First-principles data

When neutral antisite magnesium on the scandium sublattice in MgScZr2 in Pmm2 (pure-element reservoirs, 32-atom supercell) is calculated with PBEsol, the defect formation energy is 0.22 eV.
When a neutral vacant oxygen site (4-fold site) in Al2BiFeO6 in R3 (pure-element reservoirs, 40-atom supercell) is calculated with PBEsol (remark: not the ground state), the defect formation energy is 3.23 eV.
We ran HSE06 on a neutral oxygen self-interstitial in Cd2MgO7Zn4 in Cm (pure-element reservoirs, 42-atom supercell) (remark: doubtful: it includes the strain energy of another functional's geometry) and found that its defect formation energy is 1.44 eV.
We ran PBEsol+D3 on a neutral aluminum self-interstitial in AlLi5S4 in P21/m (pure-element reservoirs, 40-atom supercell) (remark: doubtful: it includes the strain energy of another functional's geometry) and found that its defect formation energy is 3.96 eV.
When a neutral vacant lanthanum site (next to 18 Pt) in LaNiPt4 in P-31m (pure-element reservoirs, 36-atom supercell) is calculated with SevenNet-0 (machine-learned potential), the defect formation energy is 5.73 eV.
When a neutral Tl vacancy (site 2 of 2) in AuTlSb in Pna21 (24-atom cell, from the pure elements) is calculated with SevenNet-l3i5 (machine-learned potential), the defect formation energy is 0.32 eV.
When a neutral Ge vacancy (next to 8 Ge, 2 Nb, 1 Si and 3 Ti) in Ti3NbGe5Si3 in P2 (36-atom cell, from the pure elements) is calculated with MACE-MPA-0 (machine-learned potential), the defect formation energy is 1.43 eV.
We ran rev-vdW-DF2 on a neutral vacant palladium site in AuO2Pd in P63/mmc (pure-element reservoirs, 32-atom supercell) (remark: doubtful: it includes the strain energy of another functional's geometry) and found that its defect formation energy is 0.44 eV.
When a neutral vacant zirconium site (10-fold site) in SbZr in Cmcm (Sb-rich limit, 36-atom supercell) is calculated with SOGGA (remark: doubtful: it includes the strain energy of another functional's geometry), the defect formation energy is 1.85 eV.
When a neutral Si-on-Ge antisite in Pt5NiGeSi2 in C2 (36-atom cell, from the pure elements) is calculated with r²SCAN+SOC (remark: doubtful: it includes the strain energy of another functional's geometry), the defect formation energy is -0.87 eV.
When a neutral vacant gold site in AuCo2S4 in I41/amd (pure-element reservoirs, 28-atom supercell) is calculated with PBEsol, the defect formation energy is 0.84 eV.
When a neutral S-on-Se antisite (site 5 of 5) in Be2Zn4SSe5 in P3m1 (48-atom cell, from the pure elements) is calculated with PET-MAD-S 1.6 (machine-learned potential), the defect formation energy is -0.21 eV.
We ran PET-OMat-S (machine-learned potential) on a neutral vacant barium site (site 1 of 2) in AlBa3O9Sn2 in P-3m1 (pure-element reservoirs, 30-atom supercell) and found that its defect formation energy is 8.67 eV.
When a neutral Si-on-Ge antisite (site 5 of 5) in SiGe5N8 in Pm (28-atom cell, from the pure elements) is calculated with r²SCAN, the defect formation energy is -2.61 eV.
When a neutral Zr vacancy in Zr4IrGa in P4/mcc (24-atom cell, from the pure elements) is calculated with HSE06 (remark: doubtful: it includes the strain energy of another functional's geometry), the defect formation energy is 2.93 eV.
We ran LDA on a neutral vacant nitrogen site (next to 3 Ga and 1 In) in AlGa3InN6Sc in R3 (pure-element reservoirs, 24-atom supercell) (remark: doubtful: it includes the strain energy of another functional's geometry) and found that its defect formation energy is 3.30 eV.